First-principles data

Crystal; Space group; System; Method; Remark; Result
Ga₃P₂N; Cc; under uniaxial strain of +3% in the [100] direction, other dimensions fixed; GGA-PBEsol; -; "directional harmonic mean hole mass ⟨1/m_h*⟩⁻¹ 0.217 m₀; energy relative to the unstrained structure 9.133 meV per atom; uniaxial normal stress (compression negative) 5.775 GPa"
AlGa₂As₃; P3m1; in the Ga₂AlP₃ lattice; GGA-PBEsol; -; directional harmonic mean hole mass ⟨1/m_h*⟩⁻¹ 0.177 m₀
GeSi₃O₈; C2/m; biaxial ε_∥ = +2%, (100) plane; GGA-PBE; -; directional harmonic mean hole mass ⟨1/m_h*⟩⁻¹ 1.305 m₀
Ga₄TeSeS₂; P3m1; -; PBE+D3; -; directional harmonic mean hole mass ⟨1/m_h*⟩⁻¹ 0.261 m₀
Na₅Cl₄Br; R3̄m; biaxial ε_∥ = +2.4%, (0001) plane; GGA-PBEsol; -; "directional harmonic mean hole mass ⟨1/m_h*⟩⁻¹ 1.305 m₀; energy relative to the unstrained structure 2.622 meV per atom; average of the two in-plane principal stresses (tension taken as positive) 0.945 GPa"
LuYTa2O8; P2; -; revPBE; -; directional harmonic mean hole mass ⟨1/m_h*⟩⁻¹ 2.829 m₀
HfSrS₃; P3m1; -; r²SCAN; -; directional harmonic mean hole mass ⟨1/m_h*⟩⁻¹ 0.693 m₀
Mg3HgSTe3; Pmm2; -; GGA-PBE; -; directional harmonic mean hole mass ⟨1/m_h*⟩⁻¹ 0.329 m₀
InAl₃N₄; Pm3̄m; -; GGA-PBE; doubtful; directional harmonic mean hole mass ⟨1/m_h*⟩⁻¹ 0.416 m₀
Ti₃HfO₈; C2/m; +1.6% [001] uniaxial strain; GGA-PBE; doubtful; directional harmonic mean hole mass ⟨1/m_h*⟩⁻¹ 3.676 m₀
ScCdInO4; R3m; -2% biaxial strain in the (11-20) plane; GGA-PBE; doubtful; directional harmonic mean hole mass ⟨1/m_h*⟩⁻¹ 1.732 m₀
Ga₂GeSiO₇; Cm; -; GGA-PBEsol; doubtful; directional harmonic mean hole mass ⟨1/m_h*⟩⁻¹ 2.039 m₀
AlGaIn₂O₆; Cm; biaxial ε_∥ = +2%, (001) plane; r²SCAN; -; "directional harmonic mean hole mass ⟨1/m_h*⟩⁻¹ 2.420 m₀; energy relative to the unstrained structure 6.385 meV per atom; average of the two in-plane principal stresses (tension taken as positive) 4.509 GPa"
SnMg₂GeO₄; Cm; -1% [100] uniaxial strain; rev-vdW-DF2; -; "directional harmonic mean hole mass ⟨1/m_h*⟩⁻¹ 0.667 m₀; energy relative to the unstrained structure 0.665 meV per atom; uniaxial normal stress (compression negative) -1.427 GPa"
Si2N2O; Cmc21; at 10 GPa; revPBE+D3; -; directional harmonic mean hole mass ⟨1/m_h*⟩⁻¹ 1.512 m₀
ZrSiO4; F-43m; on the lattice of GeSiO4; GGA-PBEsol; doubtful; directional harmonic mean hole mass ⟨1/m_h*⟩⁻¹ 2.977 m₀
Sb2O3; Fd-3m; +1% biaxial strain in the (001) plane; DFT-LDA; doubtful; directional harmonic mean hole mass ⟨1/m_h*⟩⁻¹ 1.823 m₀
SrSi₆N₈; Imm2; -3% [001] uniaxial strain; GGA-PBEsol; doubtful; directional harmonic mean hole mass ⟨1/m_h*⟩⁻¹ 1.731 m₀
NaBiS2; R-3m; -; GGA-PBEsol; doubtful; directional harmonic mean hole mass ⟨1/m_h*⟩⁻¹ 0.806 m₀
Sn₄S₅Se₃; R3m; -2.25% [11̄00] uniaxial strain; DFT-LDA; doubtful: the gap is so narrow that the bands may be inverted; directional harmonic mean hole mass ⟨1/m_h*⟩⁻¹ 0.613 m₀
CdSiO₃; C2/m; -; vdW-DF; doubtful; directional harmonic mean hole mass ⟨1/m_h*⟩⁻¹ 2.282 m₀
Al3GaAs4; P-43m; +1.5% biaxial strain in the (111) plane; r²SCAN; -; directional harmonic mean hole mass ⟨1/m_h*⟩⁻¹ 0.210 m₀
SrKCO₃F; P6̄m2; -; r²SCAN; doubtful; directional harmonic mean hole mass ⟨1/m_h*⟩⁻¹ 1.928 m₀
PtO₂; -; ultrathin sheet; revPBE; -; "directional harmonic mean hole mass ⟨1/m_h*⟩⁻¹ 2.607 m₀; mean in-plane stiffness (2D Young's modulus) 126.2 N/m"
ZrGeO4; I-4m2; -; r²SCAN; doubtful; directional harmonic mean hole mass ⟨1/m_h*⟩⁻¹ 5.138 m₀
Hf₂SrBaO₆; Pmm2; biaxial ε_∥ = +3%, (100) plane; GGA-PBE; doubtful; directional harmonic mean hole mass ⟨1/m_h*⟩⁻¹ 1.712 m₀
Ge₅Si₃; R3m; under uniaxial strain of +2.25% in the [0001] direction, other dimensions fixed; DFT-LDA; -; "directional harmonic mean hole mass ⟨1/m_h*⟩⁻¹ 0.092 m₀; energy relative to the unstrained structure 5.590 meV per atom; uniaxial normal stress (compression negative) 3.604 GPa"
Al₇GaN₈; P3m1; biaxial ε_∥ = -1.5%, (0001) plane; GGA-PBE; -; "directional harmonic mean hole mass ⟨1/m_h*⟩⁻¹ 0.753 m₀; energy relative to the unstrained structure 7.084 meV per atom; average of the two in-plane principal stresses (tension taken as positive) -7.068 GPa"
Zr₃HfO₈; P4̄m2; shear strain of +5.4% between the [110] and [001] directions; GGA-PBEsol; doubtful; directional harmonic mean hole mass ⟨1/m_h*⟩⁻¹ 1.454 m₀
Ti₂Hf₄SiGeO₁₆; P4̄m2; -; GGA-PBE; -; directional harmonic mean hole mass ⟨1/m_h*⟩⁻¹ 4.048 m₀
AuAgO; Cmme; under uniaxial strain of +2.4% in the [100] direction, other dimensions fixed; GGA-PBEsol; -; "directional harmonic mean hole mass ⟨1/m_h*⟩⁻¹ 0.293 m₀; energy relative to the unstrained structure 2.752 meV per atom; uniaxial normal stress (compression negative) 2.140 GPa"
rocksalt NaI; -; under uniaxial strain of -4.5% in the [111] direction, other dimensions fixed; PBE+D3; -; "directional harmonic mean hole mass ⟨1/m_h*⟩⁻¹ 0.710 m₀; energy relative to the unstrained structure 6.131 meV per atom; uniaxial normal stress (compression negative) -1.397 GPa"